Calculations on As substituting for S (site 2 of 3) in Li2CdSnS4 (space group Pmn21) (1 in 16) with mBJ yield a M_tot per cell of 1 μB and a largest local magnetic moment (spin contribution) of 0.427 μB.

With DFT-PBEsol, we obtain for N_i^0 in AlN (under -0.5% of biaxial strain in the (0001) plane, 36-atom cell) a M_tot per cell of 1 μB and a largest local magnetic moment (spin contribution) of 0.399 μB.

Calculations on Al substituting for Zn (site 1 of 2) in Pb2ZnO3 (space group P4mm) (1 in 4) with DFT (r2SCAN) (remark: doubtful) yield a M_tot per cell of 0.982 μB and a largest local magnetic moment (spin contribution) of 0.048 μB.

With revTPSS, we obtain for a neutral Al vacancy (site 2 of 3) in ScGaAl6N8 (space group C2/m) (48-atom cell) (remark: doubtful: the moment doesn't fit the electron count, so bands are partly filled on this k-mesh) a M_tot per cell of 1.335 μB and a largest local magnetic moment (spin contribution) of 0.181 μB.

With DFT (r2SCAN), we obtain for Nb_Ti in TiZrO4 (space group I-4m2, no. 119) (under -1% of biaxial strain in the (001) plane, 1 in 5) (remark: doubtful) a M_tot per cell of 0.125 μB and a largest local magnetic moment (spin contribution) of 0.021 μB.

Calculations on Zn_Sn^0 in spinel SnZn2O4 (28-atom cell) with DFT (r2SCAN) (remark: doubtful: the moment doesn't fit the electron count, so bands are partly filled on this k-mesh) yield a M_tot per cell of 1.171 μB and a largest local magnetic moment (spin contribution) of 0.136 μB.

Calculations on Al_Be in B2 CoBe (1 in 16) with DFT-PBEsol (remark: doubtful) yield a M_tot per cell of 5.424 μB.

With r²SCAN+D3(BJ), we obtain for In_Zn in Zn4SeS3 (space group P-43m, no. 215) (1 in 16) a M_tot per cell of 0.926 μB and a largest local magnetic moment (spin contribution) of 0.166 μB.

Calculations on Pb_I^0 (4-fold site) in PbLi4Se2I2 (space group P4/mmm, no. 123) (36-atom cell) with DFT (r2SCAN) (remark: doubtful) yield a M_tot per cell of 0.333 μB and a largest local magnetic moment (spin contribution) of 0.064 μB.

Calculations on O_N (site 3 of 4) in GeSi2N4 (space group P21/m, no. 11) (1 in 16) with DFT (r2SCAN) yield a M_tot per cell of 1 μB and a largest local magnetic moment (spin contribution) of 0.337 μB.

Calculations on Ga_i^0 in AlGa2In3P6 (space group P3m1, no. 156) (36-atom cell) with DFT-PBEsol (remark: doubtful) yield a M_tot per cell of 0.000 μB and a largest local magnetic moment (spin contribution) of 0.000 μB.

Calculations on a neutral Co-on-Li antisite in layered LiCoO2 (space group R-3m) (under +2% of biaxial strain in the (0001) plane, 28-atom cell) with DFT (r2SCAN) yield a M_tot per cell of 30 μB and a largest local magnetic moment (spin contribution) of 2.973 μB.